Relaxed structures from a DFT study of these cases:
- a Si vacancy with added 2 H near the interface of SiO2 on Si0.75Ge0.25(001) strained to Si
- a Si vacancy near the interface of SiO2 on Si0.75Ge0.25(001) strained to Si

They can include metastable forms and reference structures, such as a clean host or a free molecule. Learned potentials proposed many of the starting structures, and made any amorphous part.

A periodic cell (Ge20H8O69Si112, charge -1, net moment 1 μB), relaxed in r2SCAN:
209
Lattice="10.8886 0 0 0 10.8886 0 0.5327 0.1803 30.2467" pbc="T T T"
O 2.806 8.202 0.143
O 8.32 2.71 0.238
Si 4.394 4.121 0.638
Si 1.648 7.107 0.593
Si 3.93 9.322 0.623
Si 1.276 1.29 0.712
Si 9.136 9.111 0.743
Si 7.242 1.569 0.76
Si 9.432 3.783 0.829
Si 7.444 7.387 0.755
Si 2.801 5.42 1.845
Si 5.571 8.208 1.94
Si 2.82 0.044 1.965
Si 8.311 5.528 1.958
Si 0.087 8.209 1.963
Si 5.674 2.775 2.051
Si 8.281 10.855 2.094
Si 10.923 2.615 2.175
Si 4.204 1.409 3.323
Si 1.487 4.078 3.319
Si 4.192 6.782 3.26
Si 1.461 9.56 3.342
Si 6.991 4.158 3.396
Si 9.687 6.81 3.368
Si 6.84 9.557 3.407
Si 9.602 1.285 3.52
Si 2.861 2.764 4.708
Ge 5.523 5.452 4.745
Si 2.857 8.178 4.658
Si 8.282 8.187 4.706
Si 8.299 2.763 4.782
Ge 0.124 5.42 4.759
Ge 0.114 10.827 4.842
Ge 5.494 10.916 4.789
Ge 1.517 6.841 6.133
Si 4.139 9.508 6.146
Ge 1.506 1.404 6.157
Ge 6.915 1.415 6.176
Si 4.174 4.083 6.154
Si 9.646 4.071 6.183
Ge 6.926 6.85 6.152
Si 9.597 9.473 6.184
Si 5.527 2.76 7.549
Si 2.85 5.45 7.539
Si 8.287 5.442 7.528
Si 5.521 8.2 7.541
Si 10.987 8.159 7.541
Si 2.826 10.878 7.542
Si 8.276 10.878 7.534
Si 11.001 2.739 7.561
Si 4.17 1.385 8.883
Si 9.625 1.357 8.894
Si 1.5 4.082 8.907
Si 6.921 4.093 8.896
Si 4.161 6.842 8.918
Si 9.636 6.797 8.897
Si 1.459 9.521 8.905
Si 6.906 9.539 8.903
Si 8.294 8.185 10.24
Si 2.865 2.744 10.287
Si 8.272 2.719 10.251
Ge 5.532 5.45 10.284
Ge 11.001 5.423 10.293
Si 2.796 8.188 10.312
Ge 5.506 10.908 10.282
Ge 10.967 10.864 10.306
Si 9.633 4.016 11.644
Ge 1.521 1.366 11.695
Ge 6.872 1.429 11.705
Si 4.184 4.092 11.714
Ge 6.946 6.835 11.675
Si 9.616 9.464 11.69
Si 4.142 9.563 11.694
Ge 1.398 6.863 11.768
Si 11.013 2.721 13.049
Si 8.283 5.362 12.99
Si 5.55 8.242 13.008
Si 8.218 10.842 12.977
Si 2.862 5.471 13.08
Si 5.53 2.806 13.172
Si 10.73 8.043 13.19
Si 2.839 10.891 13.159
H 9.245 6.266 13.699
Si 9.61 1.279 14.27
Si 1.367 9.395 14.276
Si 1.512 4.079 14.419
Si 4.256 6.892 14.385
Si 6.902 9.531 14.428
Si 6.992 4.145 14.511
Si 4.178 1.435 14.553
H 10.092 6.286 15.514
Si 10.923 10.736 15.594
Si 8.387 2.652 15.718
Si 2.768 8.159 15.695
Si 8.383 8.249 15.718
Ge 5.801 5.766 15.841
Si 3.026 3.004 15.941
Ge 5.581 10.922 15.904
Ge 11.14 5.298 16.025
O 1.136 0.855 16.291
Si 10.084 3.501 17.099
Si 4.24 4.627 17.084
Si 3.956 9.598 17.078
Si 9.421 9.77 17.097
Si 7.311 1.161 17.163
Si 1.859 6.572 17.188
O 2.341 2.625 17.446
Ge 7.016 7.24 17.442
Si 0.863 1.935 17.463
O 3.112 5.653 17.715
O 8.401 10.937 17.687
H 3.058 10.511 17.841
O 5.032 3.956 18.342
O 9.999 8.975 18.429
O 6.827 2.012 18.477
H 9.652 3.793 18.481
O 1.155 7.256 18.493
Si 5.369 8.557 18.576
O 0.45 1.111 18.8
Si 6.343 3.421 19.101
O 7.556 4.505 19.129
O 9.627 6.418 19.193
Si 10.65 7.691 19.178
Si 8.029 6.06 19.346
O 5.943 9.863 19.429
O 4.788 7.538 19.747
Si 10.978 1.212 20.363
O 5.875 3.149 20.615
O 9.378 1.162 20.696
O 11.035 8.148 20.69
O 0.695 2.607 20.886
Si 5.659 10.423 20.922
O 4.679 0.815 21.003
O 7.765 6.347 20.951
O 0.739 10.78 21.054
O 3.284 2.989 21.237
Si 4.586 7.687 21.348
Si 4.746 2.368 21.455
O 7.064 10.902 21.54
O 1.613 4.981 21.613
O 3.06 7.286 21.717
Si 10.946 9.438 21.654
Si 8.614 0.269 21.824
Si 1.803 3.36 21.775
O 4.951 9.219 21.76
O 9.368 9.729 21.914
O 5.537 6.692 22.189
Si 7.037 6.132 22.383
Si 2.355 6.083 22.534
O 7.012 4.577 22.867
O 5.233 2.548 22.996
O 0.793 9.148 23.056
O 8.73 1.018 23.247
O 1.536 2.846 23.284
O 3.498 5.254 23.332
O 7.719 6.989 23.585
O 1.366 6.676 23.661
Si 6.224 3.527 23.827
H 1.995 3.258 24.023
Si 0.679 8.029 24.206
O 10.039 7.695 24.515
Si 8.099 1.231 24.709
O 7.22 2.59 24.69
O 5.357 4.386 24.894
Si 3.934 5.137 24.872
Si 8.577 7.218 24.934
O 7.2 10.819 25.127
O 2.76 4.228 25.538
O 1.369 8.567 25.548
O 4.048 6.595 25.55
O 9.338 1.442 25.728
O 8.674 5.813 25.752
O 7.969 8.387 25.89
O 5.45 8.843 25.932
Si 6.893 9.576 26.134
H 2.806 10.589 26.062
O 0.762 2.712 26.373
Si 4.559 7.677 26.643
Si 2.146 9.429 26.671
Si 2.038 3.589 26.835
Si 10.163 2.244 26.856
O 9.353 3.611 27.203
Si 8.958 5.189 27.22
O 3.275 8.421 27.297
O 3.113 2.634 27.566
O 5.285 4.167 27.649
O 6.925 10.206 27.634
O 5.425 6.846 27.743
O 1.629 4.803 27.81
O 1.097 9.959 27.785
O 10.179 6.037 27.899
O 5.362 1.459 27.965
O 10.36 1.197 28.083
O 7.606 5.35 28.084
Si 4.563 2.835 28.248
Si 6.02 5.456 28.333
Si 6.149 0.246 28.713
Si 0.571 5.548 28.777
Si 11.023 10.778 28.797
O 9.907 9.766 29.406
O 1.365 6.754 29.5
O 5.1 10.201 29.523
H 7.691 7.342 29.564
O 7.215 0.95 29.693
O 4.412 3.132 29.833
O 10.899 4.471 29.833
O 5.743 5.385 29.934
H 2.332 2.421 29.975
O 0.959 0.359 30.098

A periodic cell (Ge20H8O69Si112), relaxed in r2SCAN:
209
Lattice="10.8886 0 0 0 10.8886 0 0.5327 0.1803 30.2467" pbc="T T T"
O 2.825 8.197 0.141
O 8.339 2.709 0.235
Si 4.406 4.119 0.628
Si 1.665 7.105 0.582
Si 3.944 9.32 0.618
Si 1.285 1.282 0.702
Si 7.259 1.568 0.749
Si 7.458 7.378 0.744
Si 9.148 9.103 0.731
Si 9.451 3.78 0.825
Si 2.818 5.419 1.835
Si 8.327 5.524 1.95
Si 0.104 8.207 1.948
Si 5.589 8.204 1.929
Si 2.834 0.041 1.956
Si 5.691 2.772 2.037
Si 8.3 10.851 2.079
Si 0.056 2.614 2.168
Si 4.212 6.777 3.245
Si 4.223 1.406 3.305
Si 1.508 4.077 3.307
Si 1.478 9.555 3.327
Si 7.007 4.151 3.382
Si 9.71 6.807 3.351
Si 6.862 9.551 3.392
Si 9.622 1.278 3.504
Si 2.879 8.174 4.638
Si 2.885 2.762 4.69
Ge 0.145 5.419 4.742
Ge 5.542 5.447 4.728
Si 8.311 8.183 4.687
Si 8.318 2.756 4.763
Ge 0.134 10.822 4.825
Ge 5.517 10.913 4.767
Ge 1.531 1.399 6.13
Si 4.197 4.077 6.138
Ge 1.542 6.838 6.113
Ge 6.961 6.838 6.122
Si 4.166 9.504 6.119
Ge 6.936 1.408 6.158
Si 9.668 4.067 6.157
Si 9.622 9.469 6.169
Si 0.137 2.737 7.527
Si 5.551 2.753 7.533
Si 2.873 5.445 7.518
Si 8.308 5.426 7.509
Si 5.562 8.195 7.497
Si 11.018 8.157 7.522
Si 2.859 10.879 7.512
Si 8.3 10.874 7.516
Si 4.193 1.38 8.866
Si 9.647 1.368 8.861
Si 1.519 4.071 8.878
Si 6.946 4.076 8.886
Si 4.222 6.83 8.866
Si 9.661 6.789 8.863
Si 1.5 9.524 8.873
Si 6.925 9.531 8.877
Si 8.296 2.704 10.249
Si 2.895 8.204 10.24
Si 8.306 8.159 10.204
Si 2.886 2.743 10.264
Ge 5.559 5.437 10.268
Ge 11.007 5.402 10.26
Ge 5.534 10.902 10.261
Ge 11.016 10.9 10.253
Si 9.648 4.012 11.642
Ge 1.558 6.8 11.616
Si 9.618 9.516 11.579
Ge 1.54 1.388 11.687
Ge 6.896 1.396 11.707
Si 4.21 4.072 11.697
Ge 6.966 6.822 11.664
Si 4.192 9.56 11.691
Si 11.049 8.213 12.876
Si 8.251 5.309 12.992
Si 5.586 8.219 13.017
Si 8.251 10.802 12.984
Si 11.027 2.731 13.057
Si 2.897 5.446 13.076
Si 2.869 10.906 13.133
Si 5.525 2.769 13.158
H 10.226 7.378 13.775
H 9.139 6.102 13.864
Si 9.613 1.279 14.258
Si 1.448 9.452 14.327
Si 1.431 4.182 14.427
Si 4.272 6.88 14.386
Si 7.007 9.421 14.444
Si 6.955 4.098 14.508
Si 4.168 1.425 14.551
Si 10.898 10.745 15.606
Si 8.388 2.646 15.71
Si 2.801 8.146 15.716
Ge 10.96 5.537 15.924
Ge 5.783 5.735 15.855
Si 8.396 8.111 15.932
Ge 5.634 10.886 15.897
Si 2.984 3.03 15.969
O 1.058 0.918 16.297
Si 10.059 3.635 17.03
Si 4.211 4.63 17.115
Si 3.98 9.608 17.076
Si 7.327 1.164 17.172
Si 1.808 6.588 17.19
Si 9.444 9.754 17.166
Si 0.798 2.011 17.464
O 2.305 2.638 17.461
Ge 6.939 7.172 17.544
O 3.051 5.643 17.704
O 8.406 10.929 17.695
H 3.069 10.56 17.775
H 9.584 3.897 18.402
O 5.021 3.984 18.371
O 6.805 2.02 18.461
O 1.136 7.254 18.518
O 10.035 9.016 18.512
Si 5.328 8.565 18.633
O 0.331 1.189 18.778
Si 6.322 3.411 19.132
O 7.547 4.481 19.196
O 9.597 6.439 19.217
Si 10.647 7.692 19.234
Si 8.016 6.035 19.415
O 5.921 9.859 19.474
O 4.721 7.547 19.776
Si 10.925 1.232 20.365
O 5.842 3.105 20.629
O 9.334 1.177 20.719
O 11.035 8.129 20.743
O 0.668 2.611 20.891
O 4.64 0.79 21.046
O 7.76 6.346 21.003
Si 5.636 10.412 20.977
O 0.706 10.781 21.003
O 3.253 2.979 21.253
Si 4.549 7.676 21.387
Si 4.708 2.349 21.487
O 1.583 4.98 21.622
O 7.041 10.898 21.582
O 3.023 7.291 21.747
Si 10.938 9.453 21.668
Si 1.773 3.361 21.792
O 4.941 9.197 21.805
Si 8.594 0.273 21.856
O 9.359 9.737 21.922
O 5.505 6.657 22.189
Si 7.005 6.115 22.423
Si 2.312 6.083 22.555
O 6.993 4.554 22.877
O 5.202 2.539 23.021
O 0.798 9.188 23.067
O 8.724 1.022 23.274
O 1.5 2.845 23.296
O 3.459 5.255 23.345
O 7.66 6.979 23.627
O 1.318 6.688 23.668
Si 6.201 3.514 23.848
H 1.959 3.25 24.039
Si 0.649 8.054 24.207
O 9.993 7.747 24.466
Si 8.083 1.226 24.735
O 7.192 2.578 24.713
O 5.339 4.396 24.899
Si 3.911 5.136 24.881
Si 8.565 7.225 24.945
O 7.191 10.805 25.132
O 2.747 4.211 25.539
O 4.022 6.594 25.557
O 1.323 8.563 25.567
O 8.716 5.818 25.75
O 9.316 1.44 25.759
O 7.958 8.374 25.921
O 5.438 8.839 25.935
H 2.79 10.579 26.026
Si 6.882 9.567 26.143
O 0.753 2.699 26.382
Si 4.54 7.678 26.645
Si 2.131 9.434 26.663
Si 2.029 3.577 26.839
Si 10.153 2.245 26.874
O 9.355 3.619 27.22
Si 8.965 5.197 27.224
O 3.258 8.428 27.294
O 3.109 2.628 27.572
O 5.278 4.169 27.647
O 6.923 10.202 27.639
O 5.404 6.849 27.749
O 1.626 4.801 27.803
O 1.105 9.985 27.787
O 10.176 6.043 27.923
O 5.367 1.464 27.963
O 10.352 1.207 28.109
O 7.598 5.366 28.062
Si 4.561 2.835 28.245
Si 6.014 5.46 28.324
Si 6.154 0.251 28.71
Si 0.58 5.549 28.776
Si 11.02 10.783 28.802
O 9.911 9.754 29.398
O 1.383 6.754 29.494
O 5.107 10.211 29.527
H 7.707 7.328 29.555
O 7.226 0.952 29.687
O 4.414 3.129 29.834
O 10.927 4.471 29.842
H 2.337 2.399 29.95
O 5.755 5.383 29.929
O 0.944 0.348 30.12

A periodic cell (Ge20H8O69Si112), relaxed in r2SCAN:
209
Lattice="10.8886 0 0 0 10.8886 0 0.5327 0.1803 30.2467" pbc="T T T"
O 2.814 8.204 0.141
O 8.334 2.719 0.24
Si 4.404 4.127 0.635
Si 1.654 7.109 0.579
Si 3.937 9.326 0.615
Si 1.282 1.292 0.703
Si 7.456 7.388 0.749
Si 9.144 9.113 0.736
Si 7.253 1.577 0.753
Si 9.448 3.791 0.825
Si 2.811 5.425 1.837
Si 5.583 8.213 1.93
Si 2.83 0.048 1.956
Si 5.69 2.782 2.046
Si 8.331 5.537 1.955
Si 0.096 8.209 1.953
Si 8.294 10.86 2.083
Si 0.053 2.623 2.17
Si 4.207 6.785 3.245
Si 4.221 1.412 3.312
Si 1.507 4.081 3.312
Si 1.472 9.558 3.325
Si 7.013 4.165 3.382
Si 9.705 6.816 3.373
Si 6.854 9.562 3.396
Si 9.619 1.287 3.505
Si 2.872 8.18 4.637
Si 2.885 2.768 4.7
Ge 5.545 5.458 4.724
Si 8.298 8.202 4.702
Ge 5.512 0.034 4.781
Si 8.321 2.77 4.765
Ge 0.149 5.417 4.757
Ge 0.129 10.825 4.822
Ge 1.528 1.391 6.13
Si 4.212 4.086 6.137
Ge 1.549 6.84 6.123
Ge 6.945 6.852 6.135
Si 4.148 9.51 6.123
Ge 6.937 1.432 6.159
Si 9.674 4.061 6.175
Si 9.612 9.494 6.181
Si 0.143 2.711 7.544
Si 5.557 2.768 7.546
Si 2.901 5.45 7.523
Si 8.309 5.439 7.503
Si 5.531 8.208 7.51
Si 11.008 8.162 7.511
Si 2.849 10.881 7.527
Si 8.296 10.917 7.532
Si 4.194 1.388 8.87
Si 9.649 1.377 8.928
Si 1.563 4.042 8.85
Si 6.963 4.099 8.893
Si 4.215 6.84 8.914
Si 9.658 6.8 8.858
Si 1.475 9.517 8.877
Si 6.891 9.576 8.852
Si 8.267 8.205 10.14
Ge 11.055 5.38 10.181
Si 2.906 2.733 10.287
Si 8.32 2.779 10.294
Ge 5.598 5.453 10.298
Si 2.838 8.203 10.269
Ge 10.994 10.839 10.308
Ge 5.523 10.929 10.286
Ge 1.488 6.769 11.642
Si 9.556 9.435 11.625
Ge 1.534 1.354 11.683
Ge 6.917 1.444 11.703
Si 4.248 4.086 11.707
Si 9.718 4.114 11.668
Ge 7.016 6.888 11.67
Si 4.147 9.563 11.682
Si 10.634 7.781 12.913
Si 11.048 2.726 13.039
Si 8.686 5.773 12.988
Si 5.552 8.243 12.994
Si 8.231 10.83 12.99
Si 2.906 5.441 13.068
Si 5.652 2.885 13.174
Si 2.779 10.82 13.151
Si 9.618 1.301 14.256
Si 1.202 9.216 14.259
Si 1.578 4.035 14.415
Si 4.259 6.897 14.377
Si 6.828 9.581 14.428
Si 4.213 1.446 14.527
Si 7.222 4.36 14.454
H 8.926 7.366 15.273
H 10.171 6.136 15.375
Si 10.863 10.693 15.564
Si 8.413 2.708 15.697
Si 2.735 8.14 15.679
Ge 5.812 5.763 15.827
Si 3.067 2.962 15.934
Ge 5.554 10.959 15.92
Ge 0.315 5.227 16.012
Si 8.078 8.356 15.966
O 1.131 0.742 16.268
Si 7.3 1.218 17.147
Si 10.135 3.445 17.101
Si 4.259 4.601 17.076
Si 3.886 9.638 17.052
Si 9.393 9.809 17.148
Si 1.866 6.555 17.183
Si 0.892 1.841 17.443
O 2.372 2.522 17.41
Ge 6.822 7.205 17.592
O 8.409 0.131 17.69
O 3.13 5.64 17.683
H 2.975 10.556 17.783
O 5.052 4.003 18.362
O 10.02 9.013 18.445
O 6.822 2.051 18.462
H 9.704 3.772 18.477
O 1.132 7.236 18.471
Si 5.207 8.577 18.622
O 0.475 1.048 18.793
Si 6.351 3.443 19.128
O 7.579 4.512 19.158
O 9.59 6.458 19.165
Si 10.649 7.704 19.183
Si 8.014 6.071 19.397
O 5.839 9.871 19.438
O 4.58 7.597 19.784
Si 11.005 1.185 20.363
O 5.883 3.141 20.629
O 9.404 1.139 20.688
O 11.046 8.143 20.689
O 0.722 2.593 20.85
O 7.774 6.365 20.991
Si 5.64 10.421 20.953
O 4.676 0.82 21.052
O 0.767 10.763 21.073
O 3.294 3.01 21.231
Si 4.513 7.706 21.4
Si 4.745 2.379 21.481
O 7.084 10.869 21.493
O 1.602 4.978 21.626
Si 10.966 9.424 21.675
Si 8.625 0.256 21.818
Si 1.806 3.357 21.768
O 3.004 7.319 21.827
O 4.953 9.219 21.811
O 9.39 9.722 21.929
O 5.499 6.668 22.141
Si 7 6.141 22.405
Si 2.318 6.067 22.587
O 7 4.583 22.872
O 5.225 2.563 23.018
O 0.813 9.108 23.069
O 8.706 1.022 23.232
O 1.533 2.819 23.266
O 3.483 5.241 23.351
O 7.633 7.009 23.619
O 1.312 6.622 23.718
Si 6.224 3.536 23.846
H 1.985 3.22 24.016
Si 0.642 8 24.228
O 9.982 7.709 24.467
Si 8.095 1.23 24.705
O 7.223 2.595 24.697
O 5.365 4.403 24.911
Si 3.931 5.133 24.891
Si 8.54 7.226 24.942
O 7.196 10.818 25.121
O 2.769 4.205 25.546
O 4.035 6.596 25.557
O 1.3 8.527 25.59
O 9.341 1.437 25.717
O 8.667 5.817 25.748
O 7.958 8.39 25.916
O 5.44 8.851 25.933
H 2.763 10.557 25.999
Si 6.883 9.583 26.136
O 0.758 2.706 26.375
Si 4.548 7.685 26.644
Si 2.12 9.418 26.662
Si 10.156 2.243 26.85
Si 2.032 3.581 26.841
O 9.346 3.612 27.194
Si 8.95 5.189 27.215
O 3.262 8.428 27.292
O 3.1 2.631 27.59
O 6.923 10.22 27.632
O 5.263 4.18 27.654
O 5.417 6.858 27.746
O 1.623 4.81 27.797
O 1.106 9.981 27.792
O 10.168 6.036 27.902
O 5.364 1.473 27.966
O 10.345 1.202 28.085
O 7.596 5.349 28.077
Si 4.555 2.841 28.254
Si 6.012 5.465 28.329
Si 6.151 0.259 28.71
Si 0.57 5.554 28.766
Si 11.018 10.789 28.795
O 9.91 9.764 29.402
O 1.368 6.761 29.491
O 5.105 10.213 29.523
H 7.708 7.332 29.56
O 7.22 0.959 29.692
O 4.418 3.132 29.844
O 10.915 4.476 29.833
O 5.746 5.394 29.934
H 2.34 2.417 29.962
O 0.94 0.369 30.108

A periodic cell (Ge20H8O69Si112), relaxed in r2SCAN:
209
Lattice="10.8886 0 0 0 10.8886 0 0.5327 0.1803 30.2467" pbc="T T T"
O 8.3 2.705 0.243
O 2.785 8.199 0.157
Si 4.373 4.11 0.631
Si 1.629 7.1 0.598
Si 3.915 9.317 0.623
Si 1.26 1.283 0.712
Si 9.118 9.107 0.743
Si 7.223 1.562 0.76
Si 9.415 3.779 0.825
Si 7.423 7.383 0.757
Si 2.781 5.412 1.848
Si 5.549 8.202 1.945
Si 2.803 0.04 1.968
Si 8.288 5.522 1.958
Si 0.062 8.202 1.972
Si 5.65 2.766 2.052
Si 8.259 10.849 2.097
Si 10.902 2.608 2.175
Si 4.179 1.406 3.331
Si 1.461 4.073 3.321
Si 4.166 6.777 3.263
Si 1.437 9.559 3.344
Si 6.963 4.154 3.396
Si 9.653 6.804 3.378
Si 6.813 9.554 3.41
Si 9.576 1.282 3.521
Si 2.831 2.76 4.716
Ge 5.493 5.447 4.748
Si 2.829 8.174 4.661
Si 8.244 8.183 4.716
Si 8.27 2.759 4.784
Ge 0.094 5.411 4.764
Ge 0.085 10.824 4.846
Ge 5.465 10.909 4.796
Ge 1.485 6.838 6.135
Ge 1.47 1.403 6.167
Ge 6.886 1.412 6.178
Si 4.142 4.083 6.16
Si 9.611 4.067 6.191
Ge 6.876 6.852 6.166
Si 4.103 9.507 6.154
Si 9.566 9.47 6.185
Si 5.494 2.757 7.549
Si 2.812 5.448 7.548
Si 8.248 5.445 7.53
Si 10.955 8.156 7.543
Si 8.241 10.869 7.535
Si 10.963 2.735 7.579
Si 5.461 8.195 7.568
Si 2.79 10.876 7.551
Si 9.582 1.344 8.905
Si 4.134 1.386 8.885
Si 1.465 4.084 8.92
Si 6.882 4.098 8.892
Si 9.601 6.799 8.898
Si 1.42 9.514 8.915
Si 6.865 9.536 8.906
Si 4.09 6.837 8.96
Si 8.226 2.72 10.242
Si 8.252 8.178 10.241
Si 2.835 2.747 10.294
Ge 5.492 5.445 10.291
Ge 10.949 5.42 10.306
Ge 5.465 10.904 10.28
Ge 10.947 10.867 10.32
Si 2.704 8.186 10.373
Si 9.6 3.992 11.641
Ge 1.495 1.373 11.709
Ge 6.806 1.462 11.688
Si 4.134 4.107 11.725
Ge 6.915 6.825 11.675
Si 9.528 9.506 11.688
Si 4.109 9.556 11.698
Ge 1.275 6.835 11.862
Si 8.24 5.326 12.976
Si 5.529 8.239 13.003
Si 8.17 10.914 12.963
Si 10.996 2.732 13.065
Si 2.824 5.478 13.116
Si 5.478 2.811 13.18
Si 2.823 10.893 13.157
Si 10.627 8.176 13.288
H 9.188 6.159 13.763
Si 9.6 1.289 14.282
Si 1.382 9.422 14.348
Si 4.254 6.889 14.391
Si 6.898 9.554 14.379
Si 1.505 4.069 14.451
Si 6.966 4.118 14.516
Si 4.16 1.419 14.571
Si 8.538 8.34 15.546
H 10.12 6.295 15.573
Si 10.962 10.802 15.624
Si 8.391 2.657 15.74
Si 2.788 8.147 15.724
Ge 5.822 5.773 15.832
Ge 5.6 10.916 15.909
Si 3.037 3.009 15.97
Ge 11.164 5.297 16.081
O 1.178 0.936 16.279
Si 10.085 3.507 17.132
Si 4.274 4.633 17.096
Si 4.01 9.571 17.087
Si 9.492 9.798 17.095
Si 7.326 1.15 17.174
Si 1.896 6.569 17.228
Ge 7.172 7.221 17.332
Si 0.887 1.969 17.494
O 2.361 2.667 17.488
O 3.153 5.655 17.741
O 8.396 10.89 17.666
H 3.138 10.463 17.905
O 5.072 3.927 18.321
O 10.016 8.935 18.394
O 6.862 1.99 18.497
H 9.662 3.785 18.517
O 1.208 7.272 18.525
Si 5.508 8.559 18.528
O 0.458 1.099 18.793
Si 6.379 3.412 19.102
O 7.584 4.502 19.09
O 9.69 6.396 19.197
Si 10.689 7.687 19.195
Si 8.091 6.041 19.333
O 6.021 9.89 19.371
O 4.982 7.503 19.689
Si 10.998 1.23 20.365
O 5.909 3.171 20.614
O 9.399 1.195 20.696
O 11.051 8.171 20.695
O 0.733 2.628 20.846
O 4.705 0.833 20.934
O 7.806 6.322 20.928
Si 5.693 10.447 20.865
O 0.752 10.797 21.057
O 3.315 3.002 21.218
Si 4.672 7.677 21.283
Si 4.773 2.374 21.439
O 7.078 10.939 21.509
O 1.649 4.997 21.582
O 3.141 7.255 21.6
O 4.977 9.227 21.668
Si 10.947 9.462 21.661
Si 8.625 0.295 21.815
Si 1.834 3.379 21.753
O 9.364 9.746 21.88
O 5.605 6.721 22.182
Si 7.091 6.126 22.378
Si 2.416 6.104 22.481
O 7.028 4.575 22.866
O 5.261 2.532 22.978
O 0.765 9.187 23.074
O 8.738 1.021 23.246
O 1.552 2.861 23.255
O 3.538 5.275 23.306
O 1.443 6.739 23.594
O 7.803 6.98 23.559
Si 6.236 3.521 23.823
H 1.984 3.277 24.008
Si 0.719 8.043 24.206
O 10.106 7.639 24.561
Si 8.106 1.229 24.711
O 7.231 2.59 24.69
O 5.353 4.37 24.884
Si 3.94 5.14 24.857
Si 8.618 7.206 24.939
O 7.205 10.819 25.125
O 2.747 4.243 25.513
O 4.06 6.588 25.549
O 1.429 8.588 25.532
O 9.346 1.433 25.729
O 8.657 5.803 25.765
O 8 8.395 25.865
O 5.472 8.824 25.924
Si 6.909 9.569 26.126
H 2.835 10.611 26.12
O 0.763 2.715 26.36
Si 4.576 7.667 26.643
Si 2.175 9.432 26.69
Si 2.038 3.594 26.817
Si 10.171 2.237 26.854
O 9.356 3.599 27.21
Si 8.956 5.175 27.228
O 3.3 8.415 27.308
O 3.119 2.638 27.539
O 5.298 4.154 27.65
O 6.926 10.194 27.631
O 5.441 6.834 27.742
O 1.629 4.795 27.81
O 1.1 9.929 27.799
O 10.178 6.029 27.898
O 5.353 1.445 27.966
O 10.377 1.187 28.079
O 7.614 5.333 28.11
Si 4.561 2.826 28.238
Si 6.026 5.443 28.338
Si 6.143 0.231 28.708
Si 0.568 5.538 28.775
Si 11.024 10.763 28.797
O 9.898 9.761 29.41
O 1.356 6.745 29.506
O 5.095 10.187 29.526
H 7.666 7.339 29.569
O 7.204 0.937 29.696
O 4.393 3.125 29.825
O 10.889 4.466 29.837
O 5.729 5.376 29.939
H 2.313 2.416 29.974
O 0.951 0.341 30.107
